{"compound": "a free-standing (110) film of 6 cation layers cut from tetragonal (P42/nmc) Hf0.5Zr0.5O2", "system": "indexed on a 3.6 × 3.6 × 5.2 Å cell, Hf and Zr in alternate planes, with 2 H2O taken up on each face per 26 Å² cell", "method": "PBEsol on r2SCAN+rVV10 geometries", "remark": "not checked against measurements; it may have no barrier to the lower form; sensitive to the arrangement of H; only metastable", "absolute value of the vacuum-level discontinuity across the film [eV]": 0.01}
{"compound": "free-standing (101) slab of tetragonal (P42/nmc) HfO₂ with 5 cation layers", "system": "indexed with a = 3.6 Å, b = 3.6 Å, c = 5.2 Å, 2 × (O → NH) per 45 Å² on each surface", "method": "r2SCAN+rVV10", "remark": "not checked against measurements; it may have no barrier to the lower form; sensitive to the arrangement of H; only metastable", "absolute value of the vacuum-level discontinuity across the film [eV]": 0.00, "IP − IP_bare (each from the bulk valence band edge and averaged over both faces) [eV]": -0.98}
{"compound": "freestanding (1̄01)-oriented monoclinic ZrO₂ (P21/c) thin film with a thickness of 8 cation layers", "system": "NH substituted for O on both faces, 3 per face per 35 Å² cell", "method": "PBEsol on r2SCAN+rVV10 geometries", "remark": "not checked against measurements; sensitive to the arrangement of H", "absolute value of the vacuum-level discontinuity across the film [eV]": 0.00}
{"compound": "unsupported (100) thin film of I41/amd anatase TiO₂ with a thickness of 8 metal-atom layers", "system": "2×1 surface unit cell, area 72 Å², H₂O adsorbed on both sides, 4 on each", "method": "r2SCAN on r2SCAN+rVV10 geometries", "remark": "not checked against measurements; sensitive to the arrangement of H", "absolute value of the vacuum-level discontinuity across the film [eV]": 0.01}
{"compound": "free-standing Al₂O₃(001) (θ parent phase, C2/m, thickness of 6 cation layers)", "system": "2×1 slab supercell, top and bottom each binding 1 H₂O per 34 Å² cell, (hkl) in the 11.8 × 2.9 × 5.6 Å setting", "method": "LDA on r2SCAN+rVV10 geometries", "remark": "not checked against measurements; sensitive to the arrangement of H", "absolute value of the vacuum-level discontinuity across the film [eV]": 0.00}